DFT results

Calculations on the neutral Sc self-interstitial (Scᵢ) in ScPd₅Si (P4/mmm) (28-atom cell) with r2SCAN yield a maximum host-atom displacement Δr_max of 0.110 angstrom.
With rVV10, we obtain for a neutral V interstitial in W3VS5Se3 (P3m1) (36-atom cell) (remark: doubtful: a label or description may not fit the structure that was computed) a maximum host-atom displacement Δr_max of 0.990 angstrom.
Calculations on neutral H in an interstitial position (Hᵢ) in RbPbSbCl₆ (P312) (27-atom cell) with r2SCAN yield a maximum host-atom displacement Δr_max of 1.617 angstrom.
With r2SCAN, we obtain for neutral Li in an interstitial position (Liᵢ) in Cu₄TiTe₄ (I4̄2m) (36-atom cell) a maximum host-atom displacement Δr_max of 0.089 angstrom.
Calculations on neutral O in an interstitial position (Oᵢ) in HfTa₃C₄ (Cmmm) (32-atom cell) with r2SCAN yield a maximum host-atom displacement Δr_max of 0.387 angstrom.
Calculations on the neutral Sb self-interstitial (Sbᵢ) in Cs₂SbSnH (P1̄) (30-atom cell) with r2SCAN yield a maximum host-atom displacement Δr_max of 1.603 angstrom.
With r2SCAN, we obtain for a neutral F interstitial in RbPb2Br5 (I4/mcm) (32-atom cell) a maximum host-atom displacement Δr_max of 0.874 angstrom.
Calculations on the neutral P self-interstitial (Pᵢ) in In₇GaP₄As₄ (Pmm2) (32-atom cell) with r2SCAN yield a maximum host-atom displacement Δr_max of 0.987 angstrom.
Calculations on the neutral Ti self-interstitial (Tiᵢ) in HfTiAsP (P6₃mc) (32-atom cell) with r2SCAN yield a maximum host-atom displacement Δr_max of 0.201 angstrom.
Calculations on a neutral He interstitial in CrAl7 (Fm-3m) (32-atom cell) with PBEsol yield a maximum host-atom displacement Δr_max of 1.118 angstrom.
With r2SCAN, we obtain for a neutral Zn interstitial in Mg3Y3Ir2Zn (P31m) (27-atom cell) a maximum host-atom displacement Δr_max of 0.518 angstrom.
With r2SCAN+D3(BJ), we obtain for a neutral Ga interstitial in Ga8Te3SeS4 (P1) (32-atom cell) a maximum host-atom displacement Δr_max of 0.136 angstrom.
With r2SCAN, we obtain for the neutral Ge self-interstitial (Geᵢ) in ordered Mg₂Si₀.₂₅Ge₀.₇₅ (Pm3̄m) (24-atom cell) a maximum host-atom displacement Δr_max of 0.053 angstrom.
Calculations on a neutral Li interstitial in CaInGaF6 (P312) (27-atom cell) with HSE06 yield a maximum host-atom displacement Δr_max of 1.591 angstrom.
Calculations on neutral Li in an interstitial position (Liᵢ) in CdZn₄Se₄Te (Cm) (30-atom cell) with r2SCAN yield a maximum host-atom displacement Δr_max of 0.215 angstrom.
Calculations on neutral H in an interstitial position (Hᵢ) in Mg₈LaZn₄ (I4/mmm) (52-atom cell) with r2SCAN yield a maximum host-atom displacement Δr_max of 0.070 angstrom.
Calculations on neutral antisite I on the S sublattice (IS) (site 1 of 2) in ZrS₂I₂ (C2/m) (30-atom cell) with r2SCAN+D3(BJ) yield a maximum host-atom displacement Δr_max of 0.345 angstrom.
With r2SCAN, we obtain for a neutral N interstitial in Zr4TiN5 (I4/m) (30-atom cell) a maximum host-atom displacement Δr_max of 0.671 angstrom.
With r2SCAN, we obtain for the neutral S self-interstitial (Sᵢ) in CdZn₄SSe₄ (I4̄m2) (30-atom cell) a maximum host-atom displacement Δr_max of 1.209 angstrom.
With r2SCAN, we obtain for a neutral In interstitial in InAl3As3Sb (R3m) (32-atom cell) a maximum host-atom displacement Δr_max of 0.171 angstrom.
Calculations on neutral Ne in an interstitial position (Neᵢ) in Pd₂SnSe₃ (P3̄) (36-atom cell) with r2SCAN yield a maximum host-atom displacement Δr_max of 0.145 angstrom.
With r2SCAN, we obtain for neutral H in an interstitial position (Hᵢ) in RbMgIrCl₆ (P312) (27-atom cell) a maximum host-atom displacement Δr_max of 1.099 angstrom.
With r2SCAN, we obtain for neutral H in an interstitial position (Hᵢ) in La₇Ir₃ (P6₃mc) (40-atom cell) a maximum host-atom displacement Δr_max of 0.041 angstrom.
With r2SCAN, we obtain for neutral H in an interstitial position (Hᵢ) in dihafnium nitride (Pnnm) (24-atom cell) a maximum host-atom displacement Δr_max of 0.042 angstrom.